Simulation summary

Formula, Symmetry, System, Theory, Result, lab value
TaNiOs, Pnma, "(001) surface, no spin", r2SCAN, vacuum work function 3.9 eV, -
Li3Lu3Mg10S16, Pm-3n, temperature: 300, "Boltzmann equation in PET-MAD, on a structure that the potential relaxed and DFT didn't", "fractional four-phonon scattering rate Γ4/Γ_tot of heat-carrying phonons at 300 K from the Boltzmann transport equation (BTE) using an ML interatomic potential 4.0 %; MLIP-BTE mean free path Λ50 at 50% thermal conductivity accumulation at 300 K 205.2 nm; κph(300 K) along a from Boltzmann transport with a machine-learned force field 4.16 W m⁻¹ K⁻¹; κ_lat along the b axis at 300 K from the phonon Boltzmann equation with a machine-learned potential 4.16 W m⁻¹ K⁻¹; c-axis phonon thermal conductivity κph at T = 300 K (Boltzmann transport equation, MLFF) 4.16 W m⁻¹ K⁻¹", -
Ag2GeO3, P42/n, -, HSE06, theoretical band gap 1.3 eV, Ag2GeO3 (phase not stated): band gap 1.8 eV
Pt2OS, P-4m2, -, r2SCAN, volumetric mass density 11.76 g/cm3; energy above the convex hull of competing phases 41 meV atom⁻¹; atomization energy per atom 4.82 eV per atom, -